Crystal, System, Theory, Remark, "E_seg^FS of an interstitial solute from bulk Cu, solute kept at its as-cleaved position (negative = bound) [eV]"
H at the Σ5 (001) twist grain boundary in fcc Cu, one solute per 0.64 nm² of boundary area, DFT-r2SCAN, not checked against measurements, -0.56